{"compound": "the gas-phase dissociation GeH2MeCl⁻ → GeH2Cl + CH3⁻", "method": "ωB97M-V//ωB97X-D3(BJ)", "remark": "not checked against measurements; the ion is at best metastable; a dipole-bound anion wouldn't show in this basis", "dissociation energy at 0 K [eV]": 3.29}
{"compound": "InGaZnO₄ (amorphous, quench rate = 270 K/ps)", "system": "Zn atom (bonded to 4 O at 1.92 to 2.17 Å), defect-free, quenched sample 1", "method": "r2SCAN with semicore states", "remark": "such values missed their lab check; a learned potential made the glass", "quadrupole coupling C_Q of ⁶⁷Zn [MHz]": 28.8}
{"compound": "H-terminated Si(100)-(2×1) (one H per dimer atom)", "system": "Sn atom (in C6H18N3Sn; bonded to 3 N, and to Si of the surface) of the adsorbed product of the step Si-H* + Sn(NMe2)4 → Si-Sn(NMe2)3* + HNMe2, coverage 0.85 per nm²", "method": "r2SCAN ΔSCF on r2SCAN+rVV10 geometries", "remark": "its lab check passed, but had no case like this; its calibration, in a metal, may not carry over; the product may have lower forms", "core-level Sn 3d5/2 binding energy (from the vacuum level of the adsorbate-free surface, calibrated to one measured line) [eV]": 490.18}
{"compound": "pristine Ru(0001)", "system": "bis(dimethylamino)dimethylsilane adsorbed, 1.01 nm² cell", "method": "r2SCAN+rVV10", "shortest distance from the molecule's N to the surface's Ru [Å]": 2.30, "elongation of the molecule's most stretched Si-N bond on adsorption [%]": 4, "net Bader charge of the adsorbed molecule [e]": 0.05}
{"compound": "amorphous SiO₂ with 4.1 OH/nm²", "system": "reaction O-H* + HfCl4 → O-HfCl3* + HCl at a full inhibitor layer of pivalic acid (bound by tBuCOOH + OH* → C5H9O2* + H2O; 2.8 per nm²), less one molecule per cell,, 1.45 nm² cell", "method": "ωB97M-V//r2SCAN+rVV10", "remark": "not checked against measurements; one patch of a glass that a learned potential made; the slab has a lower form", "transition-state energy (relative to the separated reactants) [eV]": -0.69, "activation barrier (from the adsorbed state) [eV]": 0.59, "shift of the transition-state energy by the inhibitor (inhibited less uninhibited surface, each at its best site) [eV]": 0.03, "reaction energy (from the separated reactants to the adsorbed products) [eV]": -1.15, "reaction energy (from the separated reactants to the separated products) [eV]": -0.71}
{"compound": "free-standing (112) slab of tetragonal (P42/nmc) HfO₂ with 8 cation layers", "system": "indexed on a 3.6 × 3.6 × 5.2 Å cell, with 1 × (3 O replaced by 2 N) on each face per 36 Å² cell", "method": "HSE06 on r2SCAN+rVV10 geometries", "remark": "not checked against measurements", "energy of the crystal that it was cut from relative to the bulk monoclinic (P21/c) phase [meV per cation]": 154.7}
{"compound": "amorphous Al₂O₃ with 7.2 OH/nm²", "system": "reaction MoCl5 → MoCl4* + Cl* at a full inhibitor layer of trichloro(propyl)silane (bound by Si(nPr)Cl3 + H* → SiC3H7Cl2* + HCl; 2.7 per nm²), less one molecule per cell,, 1.11 nm² cell, gas at 10 Pa", "method": "transition-state theory on r2SCAN+rVV10", "remark": "not checked against measurements; one patch of a glass that a learned potential made; the slab has a lower form; with estimated vibrations", "log10 of the prefactor of the reaction from the adsorbed state in s⁻¹ (400 °C)": 12.1, "log10 of the rate constant of the reaction from the adsorbed state in s⁻¹ (400 °C)": 2.1}
{"compound": "chlorine-on-oxygen substitutional defect in amorphous indium-gallium-zinc oxide (In:Ga:Zn molar ratio of 1:3:2)", "system": "at an O site originally bonded to Ga at 1.89 Å, Zn at 1.99 Å, Zn at 1.99 Å, Zn at 2.00 Å, Fermi level at the conduction band minimum, against ½Cl2 and ½O2", "method": "HSE06 (relaxed in HSE06)", "remark": "a learned potential made the glass; not checked against measurements; one site in one model; the ion has left its site, so it's more like an interstitial near a neutral vacancy; includes a lasting rearrangement of the glass", "formation energy (charge -1) [eV]": 3.46}
{"compound": "Si3N4", "system": "recoiling N atom, β-Si3N4 structure, on a threefold axis, bonded to 3 Si, 182-atom cell at 0 K, kicked about 3° off [-1010], 50° from pointing at a bonded neighbour, on a line that passes 1.3 Å from the Si atom 1.1 Å ahead, one trajectory after a recoil of 14.3 eV", "method": "r2SCAN molecular dynamics", "potential energy over the perfect crystal's (at 28.04 fs) [eV]": 10.89, "potential energy over the perfect crystal's (at 41.48 fs) [eV]": 12.34, "potential energy over the perfect crystal's (at 59.02 fs) [eV]": 12.00, "potential energy over the perfect crystal's (at 87.09 fs) [eV]": 10.79, "potential energy over the perfect crystal's (at 132.04 fs) [eV]": 9.39, "potential energy over the perfect crystal's (at 195.2 fs) [eV]": 9.37}
{"compound": "the Σ59 (553)[1-10] symmetric tilt grain boundary in bcc Mo", "method": "DFT (r2SCAN)", "remark": "not checked against measurements", "work of separation [J/m²]": 4.41}
{"compound": "bare W(110) surface", "system": "N atom (in C8H23N4Zr; bonded to 2 C and Zr, and to 2 W of the surface) of reacted Zr(NMe2)4 (split into C8H23N4Zr (on W) and H (on W)), coverage 0.88 per nm²", "method": "PBEsol ΔSCF on r2SCAN+rVV10 geometries", "remark": "its lab check passed, but had no case like this; other products may be lower", "core-level N 1s binding energy (from the Fermi level, calibrated to one measured line) [eV]": 399.28}
{"compound": "Si atom adsorbed on the Si-terminated C49-HfSi₂(021) surface", "system": "ideal cut", "method": "RPBE", "remark": "the same calculation in r2SCAN missed its lab check on pure metals' adatoms; another, rearranged cut of this plane is lower; this ideal face wouldn't be stable in equilibrium", "migration barrier (along [100]) [eV]": 0.31, "migration barrier counted from the lowest metastable state on its path (along [100]) [eV]": 0.07}
{"compound": "fcc Ir", "system": "B interstitial (Bᵢ), in the lowest form on its migration path", "method": "RPBE", "remark": "the same calculation in PBEsol missed its lab check", "relaxation volume [Å³]": 9.0}
{"compound": "a 6-atom Mo cluster on Rh(111)", "system": "lowest form found, unreacted with the surface", "method": "DFT-PBEsol", "remark": "the same calculation in r2SCAN+rVV10 missed its lab check; rests on an intact structure that is metastable against reacting with the surface", "energy to split into adsorbed clusters of 4 and 2 atoms [eV]": 1.21}
{"compound": "Pca2₁ ZrO₂ with 6.25% Al on cation sites, compensated by vacancies on 1.56% of O sites", "system": "clamped to the polar phase's (111) plane at +2% biaxial strain, in its own lowest orientation, one quasi-random Zr30Al2O63 cell", "method": "DFT (r2SCAN)", "remark": "not checked against measurements; the best-oriented polar phase is strongly distorted", "shortest edge of the pseudocubic cell [Å]": 5.094, "middle edge of the pseudocubic cell [Å]": 5.097, "longest edge of the pseudocubic cell [Å]": 5.315}
{"compound": "cerium-doped ZrO₂ in the polar Pca2_1 phase, Ce on 12.5% of cation sites", "system": "(001) film at +2% biaxial strain, one quasi-random Zr28Ce4O64 cell", "method": "r2SCAN+rVV10", "effective coordination number of Ce": 6.7, "mean bond length of Ce [Å]": 2.286, "effective coordination number of Zr": 6.5, "mean bond length of Zr [Å]": 2.159, "effective coordination number of O": 3.3, "mean bond length of O [Å]": 2.171}
{"compound": "Si₃Ge (space group P-4m2) in which Al replaces 1.56% of the Ge atoms (1.9×10²⁰ cm⁻³)", "system": "ordered alloy, periodic array of neutral dopants, at the undoped r2SCAN lattice, no spin-orbit coupling", "method": "LAK on r2SCAN geometries", "remark": "not checked against measurements", "Fermi level below the valence band edge [eV]": 0.110, "Fermi level below the conduction band edge [eV]": 1.011}
{"compound": "the reaction P2* → 2 P* on Ni/Si-terminated NiSi(111)", "method": "harmonic transition-state theory on rev-vdW-DF2", "remark": "this method missed its lab check on barriers", "log10 of the forward rate constant in s⁻¹ (200 °C)": 8.3, "log10 of the forward rate constant in s⁻¹ (300 °C)": 9.1, "log10 of the forward rate constant in s⁻¹ (400 °C)": 9.6, "log10 of the backward rate constant in s⁻¹ (300 °C, per site at unit coverages)": 3.1}
{"compound": "2-atom Ti cluster on the TiN(111) surface terminated with a monolayer of F substituting for the next N layer", "system": "lowest form found, including any reaction with the surface", "method": "r2SCAN+rVV10", "remark": "this method missed its lab check; it reacts with the surface, and a lower structure may well be missing; an idealized termination", "binding energy per atom against isolated adatoms (positive if bound) [eV]": 0.81, "energy per atom relative to the bulk metal [eV]": 1.55, "binding energy per atom against free atoms (positive if bound) [eV]": 3.33}
{"compound": "gaseous GeMe2(SiH3)", "system": "name: dimethyl(silyl)germanium", "method": "binary-encounter-Bethe (BEB) theory on Hartree-Fock orbitals with an ωB97M-V threshold", "remark": "not checked against measurements", "electron-impact ionization rate coefficient (Maxwellian electrons, kT = 2 eV) [m³/s]": 7.9e-16, "electron-impact ionization rate coefficient (Maxwellian electrons, kT = 3 eV) [m³/s]": 4.6e-15, "electron-impact ionization rate coefficient (Maxwellian electrons, kT = 5 eV) [m³/s]": 2.5e-14, "electron-impact ionization rate coefficient (Maxwellian electrons, kT = 10 eV) [m³/s]": 1.1e-13}
{"compound": "fcc Cu Σ3(112)[1-10] symmetric tilt GB with S solute", "system": "substituting for Cu, 3.19 solute atoms per nm²", "method": "DFT (r2SCAN)", "remark": "the solute changed the boundary's structure", "shortest S-Cu distance [Å]": 2.42, "Bader charge of the S solute [e]": -0.75, "expansion normal to the boundary, relative to the clean one [Å]": 0.19}
{"compound": "orthorhombic Rh₂Si", "space_group": "Pnma", "system": "Si vacancy defect (Vac_{Si})", "method": "DFT (r2SCAN)", "remark": "this method missed its lab check on diffusion in compounds", "effective formation energy (stoichiometric crystal at 300 °C) [eV]": 1.43}
{"compound": "single Al atom adsorbed on Al(111)", "method": "RPBE", "remark": "the same calculation in r2SCAN+rVV10 missed its lab check on metal adatoms", "adsorption energy from the free atom (negative if bound) [eV]": -2.454}
{"compound": "the gas-phase dissociative ionization e⁻ + LaOBr → LaBr + O⁺ + 2 e⁻", "method": "CCSD(T)//ωB97X-D3(BJ)", "remark": "not checked against measurements; a ground state's spin is unsure", "thermochemical threshold energy at 0 K [eV]": 21.28}